[HSE06] Al1 N1, zirconium–nitrogen complex (Zr(Al)–Nᵢ), charge -1, spin 1/2, about C1 symmetry, nucleus: Al with 5 N at 1.89 to 1.97 Å, 1.89 Å from the atom with the most spin (remark: this charge is never the stable one; the isotropic part lacks core polarization): smallest-magnitude principal value of the ²⁷Al hyperfine tensor = -26.3 MHz, intermediate-magnitude principal value of the ²⁷Al hyperfine tensor = -32.1 MHz, principal ²⁷Al hyperfine coupling of largest magnitude = -34.1 MHz
[HSE06] alpha-Al₂O₃ (R3̄c, rhombohedral), gallium–silicon complex (Ga(Al)–Si(Al)), charge 0, spin 1/2, about C3 symmetry, nucleus: Al with 6 O at 1.83 to 2.00 Å, 3.77 Å from the atom with the most spin, mean of 3 alike (remark: this charge is never the stable one; the isotropic part lacks core polarization): smallest-magnitude principal value of the ²⁷Al hyperfine tensor = 6.17 MHz, intermediate-magnitude principal value of the ²⁷Al hyperfine tensor = 6.59 MHz, principal ²⁷Al hyperfine coupling of largest magnitude = 7.43 MHz